DFT results

| crystal | space group | system | functional | remark | result |
|---|---|---|---|---|---|
| C20H10N2 | P-1 | - | PBEsol+D3 | doubtful | directionally averaged hole effective mass (harmonic mean) 2.636 mₑ |
| Ga5N3As2 | C2 | - | DFT (r2SCAN) | - | directionally averaged hole effective mass (harmonic mean) 0.231 mₑ |
| scandium fluoride | P63/mmc | - | WC | - | directionally averaged hole effective mass (harmonic mean) 2.140 mₑ |
| RbTe | Pbam | +2.4% uniaxial strain along [100] | DFT-PBEsol | - | directionally averaged hole effective mass (harmonic mean) 0.560 mₑ; strain energy per atom 1.133 meV per atom; axial stress under uniaxial loading (tensile positive) 0.404 GPa |
| CaAu2GeS2Se2 | C2 | -2.4% (100) biaxial strain | r2SCAN+D3(BJ) | - | directionally averaged hole effective mass (harmonic mean) 0.573 mₑ; strain energy per atom 4.132 meV per atom; mean biaxial stress (tension positive) -1.095 GPa |
| Mg2LaTaO6 | R-3 | - | hybrid DFT (HSE06) | doubtful | directionally averaged hole effective mass (harmonic mean) 2.538 mₑ |
| Ba3CdO4 | Cmmm | - | DFT (r2SCAN) | doubtful | directionally averaged hole effective mass (harmonic mean) 0.882 mₑ |
| InAlO3 | R3c | - | AM05 | - | directionally averaged hole effective mass (harmonic mean) 2.846 mₑ |
| CuBS2 | P21 | +1.5% uniaxial deformation along [001], cell otherwise fixed | mBJ | doubtful | directionally averaged hole effective mass (harmonic mean) 1.577 mₑ |
| Cd6S2Se3Te | Pm | +1.6% uniaxial deformation along [001], cell otherwise fixed | DFT-PBEsol | doubtful: the gap is so narrow that the bands may be inverted | directionally averaged hole effective mass (harmonic mean) 0.147 mₑ |
| fluorine | Fmmm | under an applied pressure of 4 GPa | r2SCAN+D3(BJ) | doubtful | directionally averaged hole effective mass (harmonic mean) 2.256 mₑ |
| ScHfTaO6 | P-31c | - | LDA+U | - | directionally averaged hole effective mass (harmonic mean) 1.127 mₑ |